DFT results

Formula & Symmetry & System & Functional & Remark & Result \\
\hline
orthorhombic BaPdSe₂ & Cmcm & - & r2SCAN+rVV10 & - & root-mean-square displacement of Ba along one axis at 0 K 0.044 Å; root-mean-square displacement of Pd along one axis at 0 K 0.041 Å; root-mean-square displacement of Se along one axis at 0 K 0.045 Å \\
tetragonal Ga₂SiS & I4̄2d & at a temperature of 300 K & DFT-r2SCAN & - & 50% quantile of the κL-weighted phonon frequency distribution 46 1/cm; 90% quantile of the κL-weighted phonon frequency distribution 109 1/cm \\
monoclinic Ba₂CeSbO₆ & C2/m & - & r2SCAN+U & - & calculated Eg (direct) 1.74 eV; calculated Eg (with SOC) 1.70 eV \\
Mg2Al2Se5 & P-3m1 & - & r2SCAN+SOC & - & intrinsic carrier concentration ni at T = 900 K 1.3e+15 cm^-3 \\
orthorhombic MgB₂C₂ & Pnnm & - & r2SCAN+SOC & - & intrinsic Saa(900 K) -258 μV K⁻¹; Seebeck tensor component Sbb at 900 K without doping -446 μV K⁻¹; intrinsic Seebeck coefficient along the c axis at 900 K -46 μV K⁻¹ \\
trigonal BaFeRhO₆ & P312 & at a temperature of 300 K & r2SCAN+U & - & median vg of heat-carrying phonons along the κ_max direction 2.1 km/s; median phonon lifetime (heat-carrying modes, κ_max direction) 7.2 ps \\
monoclinic AgCr₃O₈ & C2/m & at a temperature of 600 K & r2SCAN+U & - & phonon thermal conductivity 1.5 W/(m·K); isotopically pure lattice thermal conductivity 1.5 W/(m·K); lattice thermal conductivity of a polycrystal with 100 nm grains 1.4 W/(m·K); phonon thermal diffusivity 0.54 mm²/s; isochoric heat capacity Cv 2.80 MJ/(m³ K); anharmonic linewidth/frequency (heat-capacity-weighted, %) 6.0 \\
monoclinic MgCdO₂ & Cm & - & DFT-r2SCAN & - & mean force-constant self-term for Mg 204 N/m; mean force-constant self-term for Cd 154 N/m; mean force-constant self-term for O 182 N/m \\
rhombohedral Co₅RhO₈ & R3̄m & at a temperature of 300 K & r2SCAN+U & - & upper cut-off frequency enclosing 50% of the integrated spectral thermal conductivity κ(ω) for 100 nm grains 131 1/cm; upper cut-off frequency enclosing 90% of the integrated spectral thermal conductivity κ(ω) for 100 nm grains 303 1/cm \\
CaZn2As2 & P-3m1 & - & DFT-r2SCAN & - & root-mean-square displacement of Ca along one axis at 298 K 0.099 Å; root-mean-square displacement of Zn along one axis at 298 K 0.105 Å; root-mean-square displacement of As along one axis at 298 K 0.086 Å \\
tetragonal CuCd₂InS₄ & I4̄2m & - & r2SCAN+SOC & The undoped crystal's own electrons and holes change the coefficient by 10 μV/K or more up to 10¹⁸ per cm³ at 600 K and up to 10¹⁹ at 900 K, and the second set's often at heavier doping and lower temperature too. Those values, of which some even have their sign reversed, hang on the gap, and on giving electrons and holes the same relaxation time. r2SCAN usually makes a gap too narrow. HSE06 gives these bands a gap of 1.47 eV & intrinsic Saa(600 K) -402 μV K⁻¹; intrinsic Saa(900 K) -267 μV K⁻¹; intrinsic Seebeck coefficient along the c axis at 600 K -397 μV K⁻¹; intrinsic Seebeck coefficient along the c axis at 900 K -267 μV K⁻¹ \\
monoclinic AlPoBr & P2₁/c & at a temperature of 300 K & r2SCAN+rVV10 & - & 50% quantile of the κL-weighted phonon frequency distribution 25 1/cm; 90% quantile of the κL-weighted phonon frequency distribution 231 1/cm \\
Sr₂Sb₂O₇ weberite & - & at a temperature of 300 K & DFT-r2SCAN & - & phonon thermal conductivity 4.2 W/(m·K); isotopically pure lattice thermal conductivity 4.2 W/(m·K); lattice thermal conductivity of a polycrystal with 100 nm grains 2.9 W/(m·K); phonon thermal diffusivity 1.8 mm²/s; isochoric heat capacity Cv 2.35 MJ/(m³ K); anharmonic linewidth/frequency (heat-capacity-weighted, %) 2.2 \\
monoclinic Zn₂Si₂As₃P & C2 & - & DFT-r2SCAN & - & hull distance 4 meV/atom; cohesive energy per atom 3.34 eV per atom; crystallographic density Dx 4.42 g cm⁻³ \\
orthorhombic GaTaO₄ & Pnc2 & - & DFT-r2SCAN & - & F_vib(50 K) 71 meV/atom; F_vib(100 K) 70 meV/atom; F_vib(200 K) 62 meV/atom; F_vib(298 K) 47 meV/atom; F_vib(600 K) -33 meV/atom; F_vib(1000 K) -195 meV/atom \\
rhombohedral CrS₂ & R3m & at a temperature of 600 K & r2SCAN+rVV10 & - & median vg of heat-carrying phonons along the κ_max direction 3.1 km/s; median phonon lifetime (heat-carrying modes, κ_max direction) 7.8 ps \\